{"formula": "clean TiN(100) surface", "case": "reaction Ru(chd)(CO)3 → Ru(chd)(CO)2* + CO* (Ru(chd)(CO)3 = tricarbonyl(1,3-cyclohexadiene)ruthenium) at a full inhibitor layer of ethanol (bound by EtOH → C2H5O* + ½ H2; 6.7 per nm²), less one molecule per cell,, 1.78 nm² periodic slab model", "xc": "r2SCAN+rVV10", "remark": "an unconfirmed saddle", "Bader charge of the reacting Ti atom at the transition state [e]": 1.89, "Bader charge of the reacting Ru atom at the transition state [e]": 0.76, "Bader charge of the reacting C atom at the transition state [e]": 0.86}
{"formula": "clean TiC(100) surface", "case": "reaction MoOCl4 → MoCl4* + O*, 1.21 nm² periodic slab model", "xc": "r2SCAN+rVV10", "Bader charge of the reacting Ti atom at the transition state [e]": 1.79, "Bader charge of the reacting Mo atom at the transition state [e]": 1.93, "Bader charge of the reacting O atom at the transition state [e]": -0.92}